First-principles data

* clean W(100), one impact of a neutral 8 eV He atom, 0° incidence along the surface normal, b = 1.29 Å and b = 1.64 Å for two top-layer W atoms, Ts = 0 K: PBEsol molecular dynamics (remark: not checked against measurements; the slab relaxed to another structure in this functional; one trajectory, not a mean) kinetic energy of the reflected He 6.64 eV, share of its energy that the reflected He keeps 83.0 %